Computed values

At the r²SCAN+U+rVV10 and HSE06 level, NiV2F12 (P-1) shows a highest LO frequency of the IR-active modes of 824 cm^-1.
At the r2SCAN level, SrTaSbO6 (P-31c) shows a highest LO frequency of the IR-active modes of 703 cm^-1.
According to r²SCAN and r²SCAN+rVV10, Bi5Al3Cl12 (R-3c) has a highest LO frequency of the IR-active modes of 520 cm^-1.
According to r2SCAN, GaNbO4 (C2/m) has a highest LO frequency of the IR-active modes of 1018 cm^-1.